DFT results

1. clean C54-TiSi2(001), surface Ti atom (bonded to 7 Si, and to F of the adsorbate; 0.1 Å above the adsorbate-free surface's top heavy atom; one of 3 alike) beside reacted WF6 (split into F4W (on Si and Ti), F (on Si and Ti) and F (on Ti)), adsorption density 0.64 nm⁻²: r2SCAN ΔSCF on r2SCAN+rVV10 geometries (remark: its lab check passed, but had no case like this; the thin slab distorts; the surface is metastable, as it has a lower form; its calibration, in a metal, may not carry over; other products may be lower) Ti 2p3/2 core-level binding energy (CLBE, Fermi-level reference, aligned to one measured peak) 454.32 eV
2. TiN(100) (clean surface), surface Ti atom (bonded to 5 N, and to C of the adsorbate; level with the adsorbate-free surface's top heavy atom) beside reacted hexafluorobutadiene (split into C4F5 (on Ti) and F (on Ti)), adsorption density 0.86 nm⁻²: RPBE ΔSCF on r2SCAN+rVV10 geometries (remark: its lab check passed, but had no case like this; its calibration, in a metal, may not carry over; other products may be lower) Ti 2p3/2 core-level binding energy (CLBE, Fermi-level reference, aligned to one measured peak) 454.90 eV
3. hydroxylated anatase TiO2(001), with 4.7 terminal OH per nm², Ti atom (in C4H12N2Ti; bonded to 2 N, and to 3 O of the surface) of the adsorbed product of the step O-H* + O-Ti(NMe2)3* → (O)2Ti(NMe2)2* + HNMe2 (earlier: Ti(NMe2)4 binds at O-H and loses NMe2 as HNMe2), coverage 0.78 per nm²: r2SCAN ΔSCF on r2SCAN+rVV10 geometries (remark: its lab check passed, but had no case like this; the real surface's full reconstruction is left out; its calibration, in a metal, may not carry over; the product may have lower forms; less sure for a transition metal in a compound) EB(Ti 2p3/2) (adsorbate-free surface E_vac = 0, calibrated to one experimental line) 462.34 eV
4. TiN(001)–amorphous HfO2–TiN(001) junction with O added at an areal density of 5.2 nm⁻², Ti atom (bonded to 5 O at 1.77 to 2.49 Å and 1 N at 2.23 Å; bonded to the added O; 2.0 Å into the amorphous HfO2 from the electrode's outer plane) at interstitial O (1.5 Å into the amorphous HfO2 from the electrode's outer plane) in a stack: LAK ΔSCF on r2SCAN geometries (remark: atoms' shifts narrowly missed their lab check; one small model of the interface; the stack has a lower, rebuilt form; includes a wider rearrangement of the stack; atoms move off their sites; a final state screened by an electron from the metal, up to 1 eV under the poorly screened one) Ti 2p3/2 core-electron binding energy (CEBE) from the Fermi level, with one-line calibration to experiment 456.72 eV, Ti 2p CLS vs. the average BE in the defect-free electrode interior 1.79 eV
5. amorphous HfO2 and amorphous SiO2 between TiN(001) electrodes with 1.7 more O per nm², Ti atom (bonded to 1 O at 2.05 Å and 5 N at 2.06 to 2.15 Å; in the electrode's outer plane against the amorphous HfO2) in a stack: r2SCAN ΔSCF (remark: atoms' shifts narrowly missed their lab check; one small model of the interface) Ti 2p3/2 core-electron binding energy (CEBE) from the Fermi level, with one-line calibration to experiment 455.36 eV, Ti 2p BE shift vs. the electrode-interior average 0.23 eV
6. hydroxylated α-Al2O3(0001) (15.3 bridging OH/nm²), Ti atom (in Cl3Ti; bonded to 3 Cl, and to 3 O of the surface) of the adsorbed product of the step O-H* + TiCl4 → O-TiCl3* + HCl, adsorption density 0.73 nm⁻²: r2SCAN ΔSCF on r2SCAN+rVV10 geometries (remark: its lab check passed, but had no case like this; its calibration, in a metal, may not carry over; the product may have lower forms; less sure, as electrons probably drifted into a level that the hole pulls down; less sure for a transition metal in a compound) EB(Ti 2p3/2) (adsorbate-free surface E_vac = 0, calibrated to one experimental line) 462.00 eV
7. m-phase ZrO2(010) film between TiN(001) contacts with 5.5 added oxygen atoms per square nanometer, Ti atom (bonded to 1 O at 1.76 Å and 5 N at 2.04 to 2.31 Å; bonded to the added O; in the electrode's outer plane) at interstitial O (1.8 Å into the monoclinic ZrO2(010) from the electrode's outer plane) in a stack: PBEsol ΔSCF on r2SCAN geometries (remark: atoms' shifts narrowly missed their lab check; one small model of the interface; includes a wider rearrangement of the stack) Ti 2p3/2 core-electron binding energy (CEBE) from the Fermi level, with one-line calibration to experiment 456.17 eV, Ti 2p CLS vs. the average BE in the defect-free electrode interior 0.68 eV, ΔE_init(Ti 2p) relative to the mean binding energy inside the electrode of the defect-free cell 0.11 eV, screening term of ΔBE(Ti 2p) vs. avg. BE inside the electrode without the defect 0.57 eV